DFT results

Au3NbSe4 [P-43m]; r²SCAN + spin-orbit coupling; valence-band spin-orbit splitting ΔSO: 0.052 eV; spin splitting ΔEVB: 0.00 meV; spin splitting of the conduction band: 0.00 meV
La2MgZn6 [P-3m1]; DFT (r2SCAN); mean atomic volume: 20.6 Å3/atom
Ag2BiSn [P4/mmm]; DFT (r2SCAN); absorption cross section per unit volume of a small sphere in water from 400 to 700 nm: 14 μm²/μm³; absorption cross section per unit volume of a small sphere in water from 700 to 1350 nm: 2.8 μm²/μm³
CaNi2TeO6 [R3]; r²SCAN+U; ab-plane hole mass: 12 m_0; hole eff. mass (c direction): 16 m_0
BiCSc3 [Cmcm]; DFT (r2SCAN); formation energy from the elements: -0.75 eV/atom
MgPt5Zn4 [P4/mmm]; DFT (r2SCAN); Pt–Zn nearest-neighbor distance: 2.65 Å; Mg–Pt nearest-neighbor distance: 2.76 Å
C20H24Cd2Cl4N2O4 [P-1]; r²SCAN+rVV10 shifted to the HSE06 gap; n(0): 1.80; ε∞: 3.23; index of refraction n for 589 nm light: 1.88; birefringence Δn at long wavelengths: 0.304; optical anisotropy Δn (589 nm): 0.392; Abbe number Vd: 9.1
Cs3CePu2Te6 [C2/m]; r²SCAN+rVV10; Ce magnetic moment: 1.05 μB; Pu magnetic moment: 4.97 μB
CoGaPtZn [F-43m]; DFT (r2SCAN); Drude plasma frequency: 4.23 eV; √⟨v_F²⟩: 6.46 ×10⁵ m/s; λ × ρ0: 18.4 ×10⁻¹⁶ Ω m²
F6FrOs [R-3]; r²SCAN shifted to the HSE06 gap; direct optical absorption onset E_onset at 1 μm⁻¹: 3.82 eV; calculated offset of the absorption onset above the band gap: 0.00 eV; direct optical absorption onset E_onset at 10 μm⁻¹: 6.57 eV; direct optical absorption coefficient α at λ = 589 nm: 0.00 per μm; limiting efficiency of a 0.5-micrometre-thick solar cell based on the direct absorption spectrum: 0.1 %
ScHf3Ni4 [Pm]; DFT (r2SCAN); average net Bader charge per Sc atom: 1.53 e; average net Bader charge per Hf atom: 1.43 e; average net Bader charge per Ni atom: -1.45 e
PtSrZn11 [C2/m]; DFT (r2SCAN); Pt–Zn nearest-neighbor distance: 2.56 Å; dNN(Zn–Zn): 2.56 Å; Sr–Zn nearest-neighbor distance: 3.21 Å